First-principles data

formula; symmetry; functional; K0 [GPa]
Cd1 Mg2 S2 Se1; Cmc2_1, no. 36; PBEsol; 55
Fe2 Pd1 Pt1; P4/mmm, no. 123; PET-OMat-S (machine-learned potential); 120
Hf3 S8 Ti1; R-3m, no. 166; PBEsol; 47
Ag1 Al1 Zr1; I4mm, no. 107; EAM (force field); 82
Ag2 Au1 Ni1; Cmmm, no. 65; PET-OMat-S (machine-learned potential); 118
SrVAlS4; P4/nbm; HSE06; 36
Cs1 N4 Nb1 Rb1 V1; F-43m, no. 216; BEEF-vdW; 97
Hf1 Zn5 Zr4; P4/mmm, no. 123; MACE-MPA-0 (machine-learned potential); 106